| Formula | Symmetry | System | Functional | Remark | Result |
|---|---|---|---|---|---|
| trigonal SrLaCu2As2 | P-3m1, trigonal | Ta_Sr defect, 1 in 4 | BLYP | - | electronic density of states near the Fermi level (within about 0.4 eV) 0.507 states/eV per atom |
| tetragonal ordered Ta0.5Nb0.5C | P4/nmm, tetragonal | (100) slab, 7.9 Å film | r2SCAN | - | electronic density of states near the Fermi level (within about 0.2 eV) 0.405 states/eV per atom |
| Cu2GeS2Se | Imm2 | Zn substituting for Cu, 1 in 10 | PBEsol | - | electronic density of states near the Fermi level (within about 0.4 eV) 0.127 states/eV per atom |
| orthorhombic La2YIrO7 | Ama2, orthorhombic | - | HISS | doubtful: it includes the strain energy of another functional's geometry | ΔH_mix relative to La3IrO7 (Cmcm) and Y3IrO7 (Cmcm) -5.690 meV/atom |
| tetragonal MgCu4P2 | P42/mnm, tetragonal | (001) slab, 3.7 Å film | HSE06 | doubtful | electron affinity 4.13 eV |
| MnPd4Cu4 | - | (110) film, about 11 Å thick (on the ordered crystal's own axes), with Ag for the outermost Cu | HSE06 | - | magnetic moment per atom 0.52 μB/atom |
| monoclinic Ta6WC7 | C2/m, monoclinic | (100) slab, 9.8 Å film | PBEsol | - | electronic density of states near the Fermi level (within about 0.2 eV) 0.408 states/eV per atom |
| orthorhombic MnWO4 | Cmcm, orthorhombic | Va_Mn× defect, 36-atom cell, from the pure elements | PBEsol | not the ground state | defect formation enthalpy ΔHf 1.24 eV |
| rhombohedral H3SBr | R3m, rhombohedral | Va_H× defect, 35-atom cell | DSH | - | theoretical max. energy gap near EF 3.563 eV; theoretical energy gap between occupied and unoccupied states 3.108 eV; net spin magnetisation per cell 1 μB; maximum spin magnetic moment on a single atom 0.322 μB |
| stannite Ag2CdGeSe4 | I-42m, tetragonal | - | HSE06 | - | theoretical electronic band gap 0.87 eV |
| hexagonal YbMgSn | P-62m, hexagonal | (10-10) slab, 19.5 Å film | HSEsol | - | work function Φ 3.27 eV |
| orthorhombic TmMnO3 | - | - | PBEsol | - | magnetic moment per atom 1.00 μB/atom |